Simulation summary

hybrid DFT (HSE06) run on lanthanum manganese nitride LaMnN3 (P-1, #2) finished: computed E_gap = 1.54 eV
r2SCAN+rVV10 run on CoAuTe4 (C2/m) finished: imaginary part of the interband dielectric function at 3 eV = 13, imaginary part of the interband dielectric function at 5 eV = 5.1
DFT (r2SCAN) run on lanthanum tungsten nitride La4W3N10 (I4/mmm, #139) finished: free-carrier plasma frequency = 1.64 eV, Fermi velocity vF (rms) = 2.51 ×10⁵ m/s, bulk resistivity × electron mean free path = 72.9 ×10⁻¹⁶ Ω m², lowest Drude plasma frequency = 0.44 eV, ωp,max = 1.98 eV, ρλ product along the best axis = 52.0 ×10⁻¹⁶ Ω m²
DFT (r2SCAN) run on MgHfPt2Sb2 (I-42d) finished: DOS(EF) (with SOC) = 0.002 per eV per atom
DFT (r2SCAN) run on GeSi2As4 (I-42m) finished: bulk modulus divided by modulus of rigidity = 1.48, speed of longitudinal sound waves = 4.92 km/s, speed of sound (transverse waves) = 2.93 km/s, Debye velocity = 3.25 km/s, Debye temperature (ΘD) = 343 K, glass limit of κ_lat = 0.76 W/(m·K)
DFT (r2SCAN) run on intermetallic YPd2Ga2 (I4/mmm, #139) finished: mean Y Bader volume = 16.3 Å3, mean Pd Bader volume = 20.4 Å3, mean Ga Bader volume = 16.9 Å3
DFT (r2SCAN) run on calcium gold silicide CaAu4Si2 (Cmmm, #65) finished: shear modulus = 25.9 GPa, modulus of elasticity in tension = 71.8 GPa, Poisson's ratio = 0.38, ρ_calc = 11.3 g/cm³, modulus of hydrostatic compression = 100 GPa, universal anisotropy index A^U = 2.2
r2SCAN shifted to the HSE06 gap run on Pr2Te4O11 (C2/c) (remark: 4f levels left out) finished: direct absorption onset at α = 1 μm⁻¹ = 4.85 eV, computed offset of the absorption onset above the band gap = 0.18 eV, direct absorption onset at α = 10 μm⁻¹ = 4.97 eV, absorption coefficient at 589 nm from direct transitions = 0.00 per μm, ideal solar cell efficiency for a 0.5 μm thick absorber with direct absorption only = 0.0 %